Calculated properties

hybrid DFT (HSE06) run on Ca1 Cl6 Np1 Rb1 [P-31c, no. 163] finished: calculated band-gap energy = 3.8 eV
DFT (r2SCAN) run on In8 Pb7 Sr21 [Fm-3m, no. 225] finished: 5s orbital population per In atom (occupied states) = 1.4, band center ε_5s − E_F of occupied In states = -4.82 eV, 5p orbital population per In atom (occupied states) = 2.9, band center ε_5p − E_F of occupied In states = -1.35 eV, 6s orbital population per Pb atom (occupied states) = 1.8, band center ε_6s − E_F of occupied Pb states = -7.71 eV
DFT (r2SCAN) run on Ce1 La2 Ni1 Pt2 Sn3 [Amm2, no. 38] finished: 5s orbital population per Sn atom (occupied states) = 1.4, band center ε_5s − E_F of occupied Sn states = -7.65 eV, 5p orbital population per Sn atom (occupied states) = 2.7, band center ε_5p − E_F of occupied Sn states = -2.89 eV
DFT (r2SCAN) run on Ca2 Si1 Zn1 [P21/m, no. 11] finished: resistivity–mean free path product along the worst axis = 328 ×10⁻¹⁶ Ω m²
r2SCAN+rVV10 shifted to the HSE06 gap run on Br5 Na4 Tl1 [Immm, no. 71] finished: direct-transition absorption onset at α = 1 × 10⁴ cm⁻¹ = 4.03 eV, calculated blueshift of the absorption onset from the bandgap = 0.29 eV, direct-transition absorption onset at α = 10 × 10⁴ cm⁻¹ = 4.34 eV, direct-transition absorption coefficient α(589 nm) = 0.00 per μm, ideal PCE at 0.5 μm absorber thickness (direct transitions only) = 0.1 %
r2SCAN+rVV10 run on Br2 Cl3 Pu2 [C2/m, no. 12] finished: μ_0M = 0.72 T
r2SCAN+rVV10 run on BaAgS2 [P4/mmm] finished: calculated band-gap energy = 0.0 eV
DFT (r2SCAN) run on Ag4 Al8 Y1 [I4/mmm, no. 139] finished: intensity reflection coefficient at 450 nm = 68 %, intensity reflection coefficient at 550 nm = 66 %, intensity reflection coefficient at 633 nm = 64 %, intensity reflection coefficient at 650 nm = 64 %
DFT (r2SCAN) run on B3 Cd1 O6 Rb1 [C2/c, no. 15] finished: ΔE(VB1–VB2) = 0.00 eV
DFT (r2SCAN) run on Ca2Mg2NiAs3 [P63/mmc] finished: density of states at the Fermi level = 0.31 per eV per atom
r2SCAN shifted to the HSE06 gap run on Ba3 O9 Sn2 Ti1 [P-3m1, no. 164] finished: ordinary refractive index at 589 nm = 2.13, index of refraction for c-polarized light (589 nm) = 2.12
r2SCAN shifted to the HSE06 gap run on Cs3 F7 Hg2 [I4/mmm, no. 139] finished: direct-transition absorption onset at α = 1 × 10⁴ cm⁻¹ = 4.84 eV, calculated blueshift of the absorption onset from the bandgap = 1.75 eV, direct-transition absorption onset at α = 10 × 10⁴ cm⁻¹ = 5.15 eV, direct-transition absorption coefficient α(589 nm) = 0.00 per μm, ideal PCE at 0.5 μm absorber thickness (direct transitions only) = 0.0 %
DFT (r2SCAN) run on Fe10 Sc1 Y1 [Pmmm, no. 47] finished: resistivity–mean free path product along the worst axis = 15.5 ×10⁻¹⁶ Ω m², degree of spin polarization of the current = 60 %
r2SCAN+rVV10 run on C10H24ClGaN2O2 [P-1, no. 2] finished: size of the Cl NMR quadrupolar coupling C_Q = 29.5 MHz, highest pure quadrupole resonance frequency of chlorine = 14.8 MHz
DFT (r2SCAN) run on Ge2 Mg2 Rh1 [C2/m, no. 12] finished: 4d orbital population per Rh atom (occupied states) = 8.6, band center ε_4d − E_F of occupied Rh states = -2.88 eV, 4s orbital population per Ge atom (occupied states) = 1.6, band center ε_4s − E_F of occupied Ge states = -8.96 eV, 4p orbital population per Ge atom (occupied states) = 3.4, band center ε_4p − E_F of occupied Ge states = -3.39 eV
DFT (r2SCAN) run on ZnGa3Al12 [P4/mmm] finished: 3p orbital population per Al atom (occupied states) = 2.1, band center ε_3p − E_F of occupied Al states = -4.69 eV